Calculated properties

rock-salt KBr(0 0 1) surface [No. 225], slab thickness = 16.4 Å / mTASK (remark: doubtful) / spectral absorptance of the suspended film at a wavelength of 589 nm 0.000 % / spectral absorptance of the suspended film at a wavelength of 193 nm 0.004 %
platinum sulfide PtS2 [No. 186], free-standing 2D crystal, 2L / sX-LDA / spectral absorptance of the suspended film at a wavelength of 589 nm 9.207 % / spectral absorptance of the suspended film at a wavelength of 193 nm 7.190 %